[r2SCAN] monoclinic LuGaO3 [C2/m] (remark: doubtful: it includes the strain energy of another functional's geometry): energy of formation = -3.0 eV/atom